Computed values

Calculations on NaLiTi2Ir2Sn2 in P-4m2 with r2SCANh (remark: doubtful: it includes the strain energy of another functional's geometry) yield an enthalpy of mixing ΔH_mix from the F-43m end members LiTiIrSn and NaTiIrSn of 9.173 meV atom⁻¹.